{"compound": "K2AlGaTe4", "space_group": "I-42m", "method": "BEEF-vdW", "Debye temperature from elastic constants [K]": 170.8}
{"compound": "FrLuSe2", "space_group": "R-3m", "method": "DFT-PBEsol", "Debye temperature from elastic constants [K]": 191.0}
{"compound": "Tl2MnSnS4", "space_group": "I-42m", "method": "DFT-PBEsol", "Debye temperature from elastic constants [K]": 174.7}
{"compound": "KAuF6", "space_group": "R-3", "method": "vdW-DF-C09", "Debye temperature from elastic constants [K]": 238.8}
{"compound": "Br2 Cl2 Cs2 Pt1", "space_group": "#25", "method": "hybrid DFT (HSE06)", "Debye temperature from elastic constants [K]": 110.6}
{"compound": "RbCuTe", "space_group": "P63/mmc", "method": "BEEF-vdW", "Debye temperature from elastic constants [K]": 194.1}
{"compound": "Li1 Na1 Se2 Zn1", "space_group": "#156", "method": "DFT-PBEsol", "Debye temperature from elastic constants [K]": 267.9}
{"compound": "B1 Cl1 N2 Zn2", "space_group": "#15", "method": "PBEsol0", "Debye temperature from elastic constants [K]": 406.1}
{"compound": "Cr2RuIr5", "space_group": "I4/mmm", "method": "PET-OMat-S (machine-learned potential)", "Debye temperature from elastic constants [K]": 457.2}
{"compound": "Ag1 In4 La1 Mg1", "space_group": "#123", "method": "PET-OMAD-S (machine-learned potential)", "Debye temperature from elastic constants [K]": 228.8}
{"compound": "Al1 Fe1 Mn1 Pt1", "space_group": "#216", "method": "DFT-PBEsol", "Debye temperature from elastic constants [K]": 400.4}
{"compound": "Cd1 Mg2 O4 Zn1", "space_group": "#121", "method": "AM05", "Debye temperature from elastic constants [K]": 397.8}
{"compound": "Ag1 Ba2 Cu1 Sb2", "space_group": "#187", "method": "hybrid DFT (HSE06)", "Debye temperature from elastic constants [K]": 230.0}
{"compound": "Au2 Br3 I1 K6", "space_group": "#5", "method": "DFT-PBEsol", "Debye temperature from elastic constants [K]": 134.2}
{"compound": "Ba1 Ca1 Li2 P2", "space_group": "#164", "method": "DFT-PBEsol", "Debye temperature from elastic constants [K]": 390.6}
{"compound": "Au1 O3 Ta1", "space_group": "#167", "method": "N12", "Debye temperature from elastic constants [K]": 368.4}
{"compound": "YNiCuZn", "space_group": "R3m", "method": "DFT-PBEsol", "Debye temperature from elastic constants [K]": 311.5}
{"compound": "Au1 Bi1 O1 Se1", "space_group": "#67", "method": "DFT (LDA)", "Debye temperature from elastic constants [K]": 208.6}
{"compound": "Bi1 In1 Te2", "space_group": "#12", "method": "DFT (r2SCAN)", "Debye temperature from elastic constants [K]": 115.9}
{"compound": "ScZr4Cd", "space_group": "Cmmm", "method": "DFT (r2SCAN)", "remark": "doubtful: it relaxed to a cell whose proportions differ from the given one's by over 8%", "Debye temperature from elastic constants [K]": 258.9}
{"compound": "Mo1 Si6 Ta2", "space_group": "#21", "method": "DFT (r2SCAN)", "Debye temperature from elastic constants [K]": 596.6}
{"compound": "GaAl4N5", "space_group": "Imm2", "method": "PET-OMAD-S (machine-learned potential)", "Debye temperature from elastic constants [K]": 807.8}
{"compound": "Ba1 O3 Se1", "space_group": "#11", "method": "DFT (r2SCAN)", "Debye temperature from elastic constants [K]": 294.7}
{"compound": "Mo1 Rh1 V6", "space_group": "#65", "method": "DFT-PBEsol", "Debye temperature from elastic constants [K]": 448.2}